In3Pd2Co4Sc3 [No. 139]
functional: DFT (r2SCAN)
ρ_calc: 8.01 g/cm³
formation energy with respect to competing phases: 48 meV atom⁻¹
E_coh: 4.33 eV per atom
density of states at the Fermi level: 0.37 per eV per atom

GaZn3PrN4 [No. 11], nonmagnetic calculation
functional: DFT (r2SCAN)
ρ_calc: 6.67 g/cm³

CuLuTe2 [No. 166]
functional: r2SCAN+rVV10
ρ_calc: 8.08 g/cm³
formation energy with respect to competing phases: 192 meV atom⁻¹
E_coh: 4.23 eV per atom

BaYGaTe4 [Pnma]
functional: DFT (r2SCAN)
ρ_calc: 4.94 g/cm³
E_coh: 3.90 eV per atom

Ge2C [No. 21]
functional: DFT (r2SCAN)
ρ_calc: 4.64 g/cm³
formation energy with respect to competing phases: 112 meV atom⁻¹
E_coh: 5.01 eV per atom
density of states at the Fermi level: 0.03 per eV per atom

LaBiZrS5 [P21/c], no spin
functional: r2SCAN+rVV10
ρ_calc: 5.61 g/cm³
E_coh: 5.16 eV per atom

HfUGd2O8 [No. 166]
functional: DFT (r2SCAN)
ρ_calc: 9.48 g/cm³
E_coh: 7.19 eV per atom

Y2Zn2TaN5 [Cm]
functional: DFT (r2SCAN)
ρ_calc: 6.91 g/cm³
formation energy with respect to competing phases: 51 meV atom⁻¹
E_coh: 5.46 eV per atom